Formula & Symmetry & Case & Functional & Remark & Result \\
\hline
fergusonite NbNdO$_{4}$(11$\bar{1}$) slab & - & O-terminated, with Nd beneath, from the bulk band edges & HSE06 & 4f levels left out & IP 6.31 eV \\
Cd$_{2}$LaPd(001) slab & Cmcm, orthorhombic & Cd-terminated, with LaPd beneath & r2SCAN & - & tensile surface stress τ averaged over in-plane directions 0.8 N/m \\
half-Heusler NiSbSc & - & point defect V$_{\mathrm{Ni}}$, defect formation energy minimized over growth conditions & r2SCAN with HSE06 band edges & - & defect formation energy of the 0 charge state for E$_{F}$ at the valence band edge 0.34 eV \\
rock-salt NSc & Fm$\bar{3}$m, cubic & point defect V$_{\mathrm{Sc}}$, defect formation energy minimized over growth conditions & r2SCAN with HSE06 band edges & further charges may be stable & defect formation energy of the +3 charge state for E$_{F}$ at the valence band edge 6.43 eV; defect formation energy of the +2 charge state for E$_{F}$ at the valence band edge 7.02 eV; defect formation energy of the +1 charge state for E$_{F}$ at the valence band edge 7.59 eV; defect formation energy of the -3 charge state for E$_{F}$ at the valence band edge 7.16 eV \\
CoO$_{2}$Pt(0001) slab & R$\bar{3}$m, rhombohedral & Pt-terminated, with O beneath and, on the other side, O-terminated, with Co beneath & r2SCAN+U & - & avg. surface energy γ$_{s}$ 2.92 J m⁻²; mean direction-averaged surface stress (tensile positive) 3.5 N/m \\
PtTe & R-3m & (0001) surface, ending in Te over Pt & r2SCAN+rVV10 & - & outward relaxation of surface Te atoms relative to the slab center 0.00 angstrom \\
CuSe$_{3}$ThTl & Cmcm, orthorhombic & point defect Se$_{\mathrm{i}}$, defect formation energy minimized over growth conditions & r2SCAN+rVV10 with HSE06 band edges & further charges may be stable & defect formation energy of the 0 charge state for E$_{F}$ at the valence band edge 1.03 eV; defect formation energy of the -1 charge state for E$_{F}$ at the valence band edge 3.17 eV; defect formation energy of the -2 charge state for E$_{F}$ at the valence band edge 4.76 eV \\
kesterite Ag$_{2}$Se$_{4}$SiZn & - & point defect Zn$_{\mathrm{Si}}$ & r2SCAN with HSE06 band edges & further charges may be stable & (-1/-2) level relative to the valence band maximum 1.09 eV; (-1/-2) level's depth below the conduction band minimum 0.88 eV \\
rock-salt CTa & - & tantalum-vacancy-assisted migration of tantalum-site palladium & r2SCAN & The lowest form has the vacancy as far from the guest as the definition allows, so they may repel, and be kept together only by the definition & 3D migration barrier 4.23 eV; peak energy of the highest guest-atom jump 0.80 eV \\
BaZr2F11 & Ibam & (010) surface, ending in F over 2 F & r2SCAN & - & outward relaxation of surface F atoms relative to the slab center 0.61 angstrom \\
Y3Pd20P6 & Fm-3m & (100) surface, ending in half a plane of Pd over 4 Pd and P & r2SCAN & - & workfunction 4.43 eV \\
rhombohedral AgSbTe$_{2}$(0001) slab & - & terminated by a half layer of Ag, with Te beneath & r2SCAN+rVV10 & - & tensile surface stress τ averaged over in-plane directions -0.9 N/m \\
monoclinic Ga$_{2}$O$_{3}$ & - & (Li$_{\mathrm{Ga}}$–Li$_{\mathrm{Ga}}$) defect complex & HSE06 & - & pair binding energy (Li$_{\mathrm{Ga}}^{×}$ + Li$_{\mathrm{Ga}}^{×}$ ⇌ (Li$_{\mathrm{Ga}}$-Li$_{\mathrm{Ga}}$)$^{×}$, positive = bound) 1.99 eV; pair binding energy (Li$_{\mathrm{Ga}}$′ + Li$_{\mathrm{Ga}}^{×}$ ⇌ (Li$_{\mathrm{Ga}}$-Li$_{\mathrm{Ga}}$)′, positive = bound) 1.27 eV; pair binding energy (Li$_{\mathrm{Ga}}$′′ + Li$_{\mathrm{Ga}}$′ ⇌ (Li$_{\mathrm{Ga}}$-Li$_{\mathrm{Ga}}$)′′′, positive = bound) -0.14 eV \\
wurtzite AlN & P63mc & Be on Al's site next to Be on Al's site & PBE0 & the host may rearrange around Be_Al–Be_Al(+1) & (+1/-1) level relative to the valence band maximum 1.26 eV \\
Ag2MgSiTe4 & I-42m & silver interstitial migration, ion charge: 1, path: the easiest & r2SCAN+rVV10 on a learned potential's paths & - & barrier height for migration 0.20 eV \\
YAgSn & P63mc & Ag and Sn on each other's sites, charge: 0 & r2SCAN & - & energy cost of swapping two nearby atoms 1.88 eV \\
IrPdTe$_{4}$ & P2/m, monoclinic & - & r2SCAN+rVV10 & - & E$_{form}$ -0.35 eV/atom \\
Cl$_{2}$O$_{2}$U & Pnma, orthorhombic & point defect Cl$_{\mathrm{O}}$, 4c lattice site at (0.3, 0.25, 0.94) in reduced coordinates & r2SCAN with HSE06 band edges & - & (+1/0) level relative to the valence band maximum 1.44 eV; (+1/0) level's depth below the conduction band minimum 1.99 eV; (0/-1) level relative to the valence band maximum 3.25 eV; (0/-1) level's depth below the conduction band minimum 0.18 eV \\
Y3ScAl4 & P4/mmm & (101) surface, ending in Al over Al & r2SCAN & - & workfunction 3.94 eV \\
MgO$_{4}$S & Cmcm, orthorhombic & point defect Li$_{\mathrm{Mg}}$ & r2SCAN with HSE06 band edges & further charges may be stable & (0/-1) level relative to the valence band maximum 1.89 eV; (0/-1) level's depth below the conduction band minimum 5.90 eV \\
kyanite (Al2SiO5) & P-1 & P on Si's site, site 2i at 0.21 0.7 0.07 & DD-RSH-CAM & - & (+1/-1) level relative to the valence band maximum 7.87 eV; (+1/-1) level's depth below the conduction band minimum 2.12 eV; (-1/-3) level relative to the valence band maximum 8.82 eV; (-1/-3) level's depth below the conduction band minimum 1.17 eV \\
epsilon-Fe$_{2}$N(11$\bar{2}$1) slab & - & N-terminated, with 3 Fe beneath & r2SCAN & - & workfunction 4.60 eV \\
O$_{4}$VW(110) slab & I4$_{1}$md, tetragonal & terminated by 2 O, with VW beneath, from the bulk band edges & HSE06 & - & E$_{vac}$ − E$_{CBM}$ 4.73 eV \\
SrHf(BO3)2 & R-3 & (0001) surface, ending in half a plane of Sr over BO3 & r2SCAN & - & outward relaxation of surface Sr atoms relative to the slab center -0.71 angstrom \\
CuP$_{2}$Y(112) slab & P4/nmm, tetragonal & P-terminated, with Y beneath & r2SCAN & - & surface energy per unit area 1.00 J m⁻² \\
SiTa$_{2}$V$_{3}$(10$\bar{1}$0) slab & P6$_{3}$/mmc, hexagonal & terminated by 2 V, with Ta$_{2}$V beneath & r2SCAN & - & workfunction 3.88 eV \\
beta-O$_{2}$Sb & C2/c, monoclinic & - & r2SCAN with HSE06 band edges & only lower bounds & p-type pinning level above the valence band edge 0.47 eV; E$_{C}$ − E$_{F}$ at the n-type dopability limit 0.41 eV \\
Si$_{3}$Y(101) slab & I4/mmm, tetragonal & terminated by a half layer of Si, with Y beneath & r2SCAN & - & outward relaxation of surface Si atoms relative to the slab center -0.02 angstrom \\
tetradymite-type Bi$_{2}$SeTe$_{2}$ & - & point defect N$_{\mathrm{Te}}$, defect formation energy minimized over growth conditions & r2SCAN+rVV10 with HSE06 band edges & - & defect formation energy of the 0 charge state for E$_{F}$ at the valence band edge 3.42 eV; defect formation energy of the -1 charge state for E$_{F}$ at the valence band edge 3.42 eV \\
Cu2In2O5 & Pna21 & (100) surface, ending in half a plane of O over Cu, In, half a plane of O, O, 2 O, In, Cu, Cu, In, 2 O, O, 2 O, In, Cu, Cu, In, 2 O and O, from the bulk band edges & r2SCAN & - & E$_{vac}$ − E$_{CBM}$ 4.95 eV \\
AgBaFS & P4/nmm, tetragonal & point defect V$_{\mathrm{Ba}}^{×}$, barium chemical potential at its upper limit & r2SCAN & - & defect formation energy 7.31 eV \\
As$_{3}$Ga$_{5}$Se$_{3}$ & Pmm2, orthorhombic & point defect V$_{\mathrm{Ga}}$, Wyckoff position 1a (0, 0, 0) & r2SCAN+rVV10 with HSE06 band edges & further charges may be stable & (+1/-3) level relative to the valence band maximum 0.39 eV; (+1/-3) level's depth below the conduction band minimum 1.08 eV \\